[HISS] an interstitial O2 molecule in amorphous InGaZnO4 of low density (5.24 g/cm³), at a site beside a void where it rests at charge 0 as a triplet O2 molecule, with O bonded to no metal, and O bonded to no metal (remark: a learned potential made the glass; not checked against measurements, and a related check on crystals missed; one site in one model; includes a lasting rearrangement of the glass): transition level ε(0/-2) measured down from the CBM = 0.67 eV, transition level ε(0/-1) measured down from the CBM = 0.89 eV, transition level ε(-1/-2) measured down from the CBM = 0.46 eV
[r²SCAN] amorphous In-Ga-Zn oxide (In:Ga:Zn = 4:2:3), In atom (bonded to 5 O; 3.93 Å from the defect) at an O vacancy holding two H (charge +2; as one H on metal and a hydroxyl; the missing O was bonded to 1 In, 1 Ga and 2 Zn; nearest metals Ga at 1.8 Å, Zn at 2.1 Å, In at 2.5 Å, Zn at 2.9 Å and Zn at 3.5 Å) (remark: not checked against measurements; a learned potential made the glass; without the cell's charged background, about 0.2 eV higher per unit of positive charge; with the core hole its sign may differ): In 1s binding energy shift in the initial-state approximation, relative to the In mean in the pristine film = 0.31 eV, initial-state In 1s core-level binding energy shift relative to the same atom in the defect-free structure = 0.13 eV
[HSE] diamond cubic Si in Fd-3m, cubic, Na–Pt complex (Naᵢ–Pt_Si), spin-polarized, total moment 0 μB at charge state +1 and 1 μB at charge state 0 (remark: the spin is unsure): ΔQ (+1/0) = 2.28 amu^½ Å, maximum atomic displacement between charge states +1 and 0 = 0.15 angstrom
[CCSD(T)//ωB97X-D3(BJ)] electron-induced dipolar dissociation of gaseous MoO₂H into H⁻ and MoO₂⁺ (remark: not checked against measurements; some of this molecule's thresholds have a large triples correction): thermochemical threshold Eth(0 K) = 10.80 eV
[rev-vdW-DF2] H-transfer step from adsorbed N(CH₃)₂ to the Mo(111) surface, N(CH₃)₂* → CH₃NCH₂* + H* (remark: this method missed its lab check): activation energy from the adsorbed reactant = 0.61 eV
[HISS] wurtzite GaN, Au atom occupying a Ga lattice site (AuGa), spin-polarized, total moment 3 μB at charge state +1 and 2 μB at charge state 0 (remark: this method missed its lab check): transition level ε(+1/0) measured from the VBM = 1.11 eV, transition level ε(+1/0) measured down from the CBM = 2.95 eV
[LAK on r2SCAN geometries] amorphous indium gallium zinc oxide with an atomic ratio of In:Ga:Zn = 2:1:3, O atom (bonded to 1 In, 1 Ga and 1 Zn; 2.92 Å from the defect) at an O vacancy (charge 0; the missing O was bonded to 2 In, 1 Ga and 1 Zn; nearest metals In at 1.9 Å, In at 2.2 Å, Ga at 2.4 Å, Zn at 3.0 Å and Zn at 3.4 Å) (remark: such values missed their lab check; a learned potential made the glass; includes a lasting rearrangement of the glass): ¹⁷O quadrupolar coupling constant C_Q = 4.39 MHz
[RPBE on r2SCAN geometries] Al on Zr's site in amorphous Zr41Si11N48, mean over sites (remark: not checked against measurements; a learned potential made the glass): formation energy of the substitutional atom, bulk Al and Zr references = 1.28 eV
[GGA-PBEsol] Li/Zr co-substituted wurtzite GaN with cation-site fractions of 2.08% Li and 4.17% Zr, unstressed, disorder represented by a single Ga₄₅Zr₂LiN₄₈ quasirandom cell (remark: not checked against measurements): a-axis length = 3.202 angstrom, c-axis lattice constant = 5.194 angstrom
[r2SCAN+rVV10] cluster of 3 Rh atoms on Ir(111), lowest-energy flat-lying configuration: shortest Rh-Rh distance in the cluster = 2.59 angstrom, shortest interatomic distance to Ir in the surface = 2.57 angstrom, cluster charge by Bader (QTAIM) partitioning = 0.24 e, cluster net spin magnetic moment from Hirshfeld analysis = 3.3 μB, cluster adhesion energy referenced to the unrelaxed gas-phase cluster in its supported shape (positive means bound) = 9.71 eV
[r2SCAN+rVV10] wurtzite GaN containing 8.33 at.% boron relative to total cations, (0001) epitaxial film, +1% biaxial strain, alloy modeled by one Ga₄₄B₄N₄₈ SQS (remark: not checked against measurements): longitudinal sound velocity v33^D = 8.22 km/s
[B2GP-PLYP-D3(BJ)//ωB97X-D3(BJ)] gaseous TiCp(OH)2, name: (cyclopentadienyl)dihydroxotitanium (remark: not checked against measurements; a ground state's spin is unsure): adiabatic electron affinity EA_ad = -0.10 eV, vertical photodetachment energy of the anion = 0.51 eV
[LAK ΔSCF on r2SCAN geometries] amorphous indium zinc oxide with an atomic In:Zn ratio of 1:5, O atom (of a hydroxyl; neighbours Zn at 2.01 Å (which has 4 O), Zn at 2.08 Å (5 O), In at 2.25 Å (5 O); H at 0.991 Å; 0.99 Å from the defect) at interstitial H (charge +1; as a hydroxyl; nearest metals Zn at 2.4 Å, In at 2.8 Å, Zn at 2.8 Å, Zn at 2.8 Å and In at 2.9 Å) (remark: a learned potential made the glass; includes a lasting rearrangement of the glass; without the cell's charged background, about 0.2 eV higher per unit of positive charge): EB(O 1s) − ⟨EB(O 1s, defect-free film)⟩ = 1.52 eV
[HSE] monoclinic ZrO₂ in P2₁/c, monoclinic, interstitial C (Cᵢ), charge +1, spin 1/2, about C1 symmetry, nucleus: O with 1 C at 1.40 Å and 3 Zr at 2.18 to 2.35 Å, 1.4 Å from the atom with the most spin (remark: this charge is never the stable one): site-projected net spin of p character (PAW sphere) = 0.052 electrons
[B3LYP-D4/C-PCM with no outer waters] aqueous-phase [Ta(C₂H₄O₂)(OH)₃(H₂O)], distorted octahedral, singlet, ligand bound by 2 alcohol O; ligand, in any protonation state: ethylene glycol: highest harmonic vibrational frequency = 3833 cm-1
[ωB97M-V//ωB97X-D3(BJ)] the gas-phase ion-pair formation e⁻ + TaO(OMe)3 → Ta(OMe)3⁺ + O⁻ + e⁻ (remark: not checked against measurements): thermochemical threshold Eth(0 K) = 12.09 eV
[HSE] β-Si₃N₄, S atom occupying a N lattice site (SN), N site in a shell of 3 Si, mean radius 1.73 Å, charge states 0 and -1 with net moments of 1 μB and 0 μB respectively (remark: one charge is never the lowest (negative U); such values missed their lab check): emission FWHM at 0 K for hole capture in charge state -1 = 0.62 eV
[DFT-LDA] tetragonal ZrO₂:Si (P42/nmc, Si at 6.25% of cations), -3% biaxial strain relative to the polar phase's (111) plane, lowest-energy orientation for this phase, one Zr₃₀Si₂O₆₄ SQS cell (remark: the same calculation in r2SCAN+rVV10 missed its lab check; the tetragonal cell is distorted, and is tetragonal only on average): energy relative to the antipolar Pbca film = -90.8 meV per formula unit
[ωB97M-V//ωB97X-D3(BJ)] gaseous YCl2(SMe), name: dichloro(methanethiolato)yttrium: S(3p) character of the hole left by vertical ionisation = 82 %, Y(4d) character of the hole left by vertical ionisation = 8 %, H(1s) character of the hole left by vertical ionisation = 5 %, root-mean-square radius of the orbital emptied on vertical ionisation = 1.5 angstrom
[r2SCAN-D4//ωB97X-D3(BJ)] gas-phase dissociative ionization e⁻ + AlMe2(acac) → AlMe(acac)⁺ + CH3 + 2 e⁻, acac: acetylacetonato (remark: not checked against measurements): thermochemical threshold Eth(0 K) = 8.48 eV
[ωB97M-V/SMD//B3LYP-D4] the aqueous oxidation of the Ge-H bond of GeH(SiH3)2-H (a cluster model of SiGe) by peracetic acid, 3 further explicit waters, etchant at 1 mol/L, one-step oxidation (remark: this method missed its lab check; B3LYP-D4 and ωB97M-V disagree, so the saddle may be misplaced; probably too high, as this functional overestimates saddles with a long O-O bond; ωB97M-V's barriers for Ge and SiGe are far above those from measured etch rates): overall free-energy barrier ΔG‡ (25 °C, largest climb from the reactants or any earlier minimum) = 131.8 kJ/mol, log₁₀(k_TST/s⁻¹) per bond (25 °C, [etchant] = 1 M) = -10.3, Eyring log(k2/M⁻¹ s⁻¹) per bond at 25 °C and infinite dilution = -10.3
[r2SCAN+rVV10] a free-standing (011) film of 2 cation layers cut from polar orthorhombic (Pmn21) HfO2, indexed on a 3.4 × 5.1 × 3.8 Å cell, bare, faces named by its polarization as cut (remark: this method missed its lab check; the film left that phase as it relaxed, and what it became depends on the search): relative change in interlayer spacing from the bulk value for cation layers 1 and 2 (layer 1 at the positive face of the polarisation) = 3.7 %
[r2SCAN ΔSCF on r2SCAN+rVV10 geometries] bare (110) face of NiAl, F atom (bonded to Mo, and to Al of the surface; F-Mo 2.21 Å, F-surface Al 1.78 Å; one of 2 alike) of intact adsorbed MoF6, surface coverage 1.08 nm⁻² (remark: its lab check passed, but had no case like this; partly dissociated, with a bond stretched by over 18%): F 1s core-level binding energy relative to EF (calibrated against one experimental peak) = 684.58 eV
[rev-vdW-DF2] pristine (0001) face of the α polymorph of Al₂O₃, ordered monolayer of the carboxylic acid C12H24O2 (R-COOH → RCOO* + H*, R = undecyl, H* on a surface anion), Γ = 5.11 molecules nm⁻², 1/cell (remark: this kind of calculation missed its lab check; such tilts were far too large): off-normal tilt of the molecular chains = 31 deg
[DD-r2SCAN] alpha-quartz SiO₂, Al atom occupying a Si lattice site (AlSi), lowest-energy configuration for each charge state (remark: not checked against measurements): lowest diagonal component of the elastic dipole tensor in its principal axes, for charge state -1 and a Fermi level at the valence band edge (positive if it swells the crystal) = 0.9 eV, elastic dipole tensor, middle principal component, q = -1, EF at VBM, positive if the defect expands the lattice = 1.5 eV, maximum eigenvalue of the elastic dipole tensor Pij for q = -1 and EF = E_VBM (positive = expansive) = 4.2 eV
[DFT-LDA] wurtzite GaN containing 25 at.% yttrium relative to total cations, unstressed, disorder represented by a single Ga₃₆Y₁₂N₄₈ quasirandom cell (remark: not checked against measurements): longitudinal sound velocity v33^D = 6.77 km/s
[GGA-PBEsol] tetragonal Hf₀.₅Zr₀.₅O₂:Ge (P42/nmc, Ge at 6.25% of cations), +3% biaxial strain relative to the polar phase's (111) plane, lowest-energy orientation for this phase, one Hf₁₅Zr₁₅Ge₂O₆₄ SQS cell (remark: the same calculation in r2SCAN+rVV10 missed its lab check; the tetragonal cell is distorted, and is tetragonal only on average): ⟨ε^S⟩, static relative permittivity = 34.0, static κ normal to the film at fixed strain, fourfold axis about 55° off the film normal = 27.6, minimum principal value of the static relative permittivity tensor at fixed strain = 21.4, intermediate principal value of the clamped static dielectric tensor = 30.4, highest principal static relative permittivity at constant strain = 50.2
[r²SCAN] amorphous indium gallium zinc oxide with an atomic ratio of In:Ga:Zn = 1:1:4, Zn atom (neighbours O at 1.96, 1.97 and 2.08 Å; H at 1.65 Å; nearest metal Zn at 2.87 Å; 1.65 Å from the defect) at interstitial H (charge -1; as H on metal; nearest metals Zn at 1.7 Å, In at 2.0 Å, Zn at 2.4 Å, Zn at 3.1 Å and Ga at 3.3 Å) (remark: not checked against measurements; a learned potential made the glass; usually not the lowest form at this charge; without the cell's charged background, about 0.2 eV higher per unit of positive charge; with the core hole its sign may differ): Zn 1s binding energy shift in the initial-state approximation, relative to the Zn mean in the pristine film = 0.64 eV, initial-state Zn 1s core-level binding energy shift relative to the same atom in the defect-free structure = 0.54 eV
[r2SCAN+rVV10] diamond(111), with one H on each top C atom, band of the antisymmetric Si-C stretch of CH3 bonded to Si (mixed with the rock of CH3 bonded to Si; 2 modes per cell) at the reacting site after the step C-H* + SiMe3(NMe2) → C-SiMe3* + HNMe2, 0.9 nm² cell (remark: the product may have lower forms): mean bond length ⟨r⟩ of the stretching bonds = 1.897 angstrom, axial component of the bond's Cartesian interatomic force constant = 12.7 eV/Å², weight of the assigned motion in the band = 68 %
[HISS] an O vacancy with added H near the interface of amorphous SiO2 on amorphous InGaZnO4 (model 2), 5.7 Å into the amorphous SiO2 from interface 1 (remark: one site in one model; the passivant doesn't stay bonded at the defect; its depth differs with its charge; the same calculation in HSE06 missed its lab check): +3/+1 trap level above the valence band edge of amorphous InGaZnO₄ = 2.48 eV
[r2SCAN with HSE06 band edges] GaAl₇N₈ in Cm, monoclinic, W atom occupying an Al lattice site (WAl), ordered compound, not a random alloy, Wyckoff site 4b, 4 × N at d_avg = 1.89 Å (remark: spin-orbit coupling matters here, and is left out; less sure for a partly filled d or f shell; an unsure finite-size correction; the host's gap may be too narrow): transition level ε(+3/+2) measured from the VBM = 1.70 eV, transition level ε(+3/+2) measured down from the CBM = 3.53 eV
[r2SCAN+rVV10 + transition-state theory with a kT/h prefactor] normal Hf-O bond near the interface of a-HfO₂ on a-InGaZn₄O₇, 1.7 Å into the amorphous HfO2 from interface 2, total charge 0, reaction: among the atoms of Hf-O + HF, a step that breaks In-F, Zn-F, Hf-O, Hf-O and O-H and forms Zn-O, O-H, Hf-F and Hf-F (remark: one path at one site in one model; a more direct path may be much lower; may include a change elsewhere in the stack; not checked against measurements): lg(kf/s⁻¹), ZPE-corrected, at 125 °C = -11.4, lg(kf/s⁻¹), ZPE-corrected, at 400 °C = -1.2, base-10 logarithm of the reverse rate constant (s⁻¹) including zero-point energy at 125 °C = 1.0, base-10 logarithm of the reverse rate constant (s⁻¹) including zero-point energy at 400 °C = 6.1